First-principles data

When the gas-phase ion-pair formation e⁻ + B(NH2)(NHtBu)2 → B(NH2)(NHtBu)⁺ + NHtBu⁻ + e⁻ is calculated with B2GP-PLYP-D3(BJ)//ωB97X-D3(BJ) (remark: not checked against measurements), the thermochemical threshold energy at 0 K is 9.40 eV.

When the gas-phase dissociative electron attachment e⁻ + Ru(NH2)(hfac)(CO)2 → Ru(hfac)(CO)2 + NH2⁻ (hfac: hexafluoroacetylacetonato) is calculated with B2GP-PLYP-D3(BJ)//ωB97X-D3(BJ) (remark: not checked against measurements), the thermochemical threshold energy at 0 K is 1.59 eV.

We ran ωB97M-V//ωB97X-D3(BJ) on the gas-phase dissociative ionization e⁻ + Sc(OH)(OEt)2 → Sc(OEt)2⁺ + OH + 2 e⁻ (remark: not checked against measurements) and found that its thermochemical threshold energy at 0 K is 10.98 eV.

We ran CCSD(T)//ωB97X-D3(BJ) on the gas-phase ion-pair formation e⁻ + FeCpH(CO) → FeCp(CO)⁺ + H⁻ + e⁻ (remark: not checked against measurements; some of this molecule's thresholds have a large triples correction; a ground state's spin is unsure) and found that its thermochemical threshold energy at 0 K is 8.74 eV.

When the gas-phase dissociative ionization e⁻ + Ru(vtms)(CO)4 → Ru(CO)4⁺ + SiMe3(vinyl) + 2 e⁻ (vtms: vinyltrimethylsilane) is calculated with ωB97M-V//ωB97X-D3(BJ) (remark: not checked against measurements; far from the other functionals), the thermochemical threshold energy at 0 K is 8.45 eV.

When the gas-phase dissociative ionization e⁻ + Ta(NMe2)4 → Ta(NMe2)3 + NMe2⁺ (rearranged) + 2 e⁻ is calculated with ωB97M-V//ωB97X-D3(BJ) (remark: not checked against measurements), the thermochemical threshold energy at 0 K is 9.38 eV.

We ran r2SCAN-D4//ωB97X-D3(BJ) on the gas-phase ion-pair formation e⁻ + Co(vtms)(CO)(NO) → Co(vtms)(CO)⁺ + NO⁻ + e⁻ (vtms: vinyltrimethylsilane) (remark: not checked against measurements) and found that its thermochemical threshold energy at 0 K is 8.70 eV.

When the gas-phase dissociative ionization e⁻ + Ru(vtms)(CO)4 → Ru(vtms)(CO)3 + CO⁺ + 2 e⁻ (vtms: vinyltrimethylsilane) is calculated with r2SCAN-D4//ωB97X-D3(BJ) (remark: not checked against measurements), the thermochemical threshold energy at 0 K is 15.24 eV.

We ran PBE0-D3(BJ)//ωB97X-D3(BJ) on the gas-phase dissociative electron attachment e⁻ + NiH(dmamp) → NiH⁻ + dmamp (dmamp: 1-dimethylamino-2-methyl-2-propoxo) (remark: not checked against measurements; a ground state's spin is unsure) and found that its thermochemical threshold energy at 0 K is 3.06 eV.

We ran ωB97M-V//ωB97X-D3(BJ) on the gas-phase dissociative electron attachment e⁻ + BMe2(hfac) → BMe(hfac)⁻ + CH3 (hfac: hexafluoroacetylacetonato) (remark: not checked against measurements) and found that its thermochemical threshold energy at 0 K is -0.10 eV.

When the gas-phase dissociative electron attachment e⁻ + CoFCl(tmeda) → CoCl(tmeda) + F⁻ (tmeda: tetramethylethylenediamine) is calculated with ωB97M-V//ωB97X-D3(BJ) (remark: not checked against measurements), the thermochemical threshold energy at 0 K is 1.81 eV.

We ran ωB97M-V//ωB97X-D3(BJ) on the gas-phase dissociative ionization e⁻ + Y(allyl)3 → Y(allyl)2 + allyl⁺ + 2 e⁻ (remark: not checked against measurements) and found that its thermochemical threshold energy at 0 K is 11.25 eV.

We ran ωB97M-V//ωB97X-D3(BJ) on the gas-phase dissociative ionization e⁻ + VPhCl3 → VPhCl2 + Cl⁺ + 2 e⁻ (remark: not checked against measurements) and found that its thermochemical threshold energy at 0 K is 16.18 eV.

When the gas-phase dissociative ionization e⁻ + SeMePh → SeMe⁺ + Ph + 2 e⁻ is calculated with PBE0-D3(BJ)//ωB97X-D3(BJ) (remark: not checked against measurements), the thermochemical threshold energy at 0 K is 11.92 eV.

We ran ωB97M-V//ωB97X-D3(BJ) on the gas-phase dissociative electron attachment e⁻ + V(vinyl)4 → V(vinyl)3 + C2H3⁻ (remark: not checked against measurements) and found that its thermochemical threshold energy at 0 K is 1.37 eV.

We ran B2GP-PLYP-D3(BJ)//ωB97X-D3(BJ) on the gas-phase dissociative ionization e⁻ + P(NH2)(OtBu)2 → P(NH2)(OtBu)⁺ + OtBu + 2 e⁻ (remark: not checked against measurements) and found that its thermochemical threshold energy at 0 K is 9.68 eV.

When the gas-phase ion-pair formation e⁻ + MnCp(CO)(OH2) → MnCp(CO)⁻ + H2O⁺ + e⁻ is calculated with ωB97M-V//ωB97X-D3(BJ) (remark: not checked against measurements; a ground state's spin is unsure; spin-contaminated), the thermochemical threshold energy at 0 K is 12.28 eV.

We ran r2SCAN-D4//ωB97X-D3(BJ) on the gas-phase dissociative ionization e⁻ + LaCp2Br → LaCp2⁺ + Br + 2 e⁻ (remark: not checked against measurements) and found that its thermochemical threshold energy at 0 K is 9.43 eV.

When the gas-phase dissociative electron attachment e⁻ + P(NHMe)3 → P(NHMe)2⁻ + NHMe is calculated with r2SCAN-D4//ωB97X-D3(BJ) (remark: not checked against measurements), the thermochemical threshold energy at 0 K is 2.55 eV.

We ran PBE0-D3(BJ)//ωB97X-D3(BJ) on the gas-phase ion-pair formation e⁻ + SeCl(NEt2) → Se(NEt2)⁺ + Cl⁻ + e⁻ (remark: not checked against measurements) and found that its thermochemical threshold energy at 0 K is 6.57 eV.

We ran CCSD(T)//ωB97X-D3(BJ) on the gas-phase dissociative ionization e⁻ + Al(CH2tBu)Cl2 → Al(CH2tBu)Cl⁺ + Cl + 2 e⁻ (remark: not checked against measurements) and found that its thermochemical threshold energy at 0 K is 11.51 eV.

We ran PBE0-D3(BJ)//ωB97X-D3(BJ) on the gas-phase EI fragmentation pathway SbH2(NiPr2) + e⁻ → [SbH2]⁺ + NiPr2 + 2e⁻ (remark: not checked against measurements) and found that its thermochemical threshold energy at 0 K is 10.61 eV.

When the gas-phase dissociative ionization e⁻ + PMe2(SiMe3) → PMe(SiMe3) + CH3⁺ + 2 e⁻ is calculated with r2SCAN-D4//ωB97X-D3(BJ) (remark: not checked against measurements), the thermochemical threshold energy at 0 K is 12.91 eV.

When the gas-phase dissociative electron attachment e⁻ + GaMe3(NCMe) → GaMe2(NCMe)⁻ (as loosely held pieces) + CH3 (NCMe: acetonitrile) is calculated with CCSD(T)//ωB97X-D3(BJ) (remark: not checked against measurements), the thermochemical threshold energy at 0 K is 2.24 eV.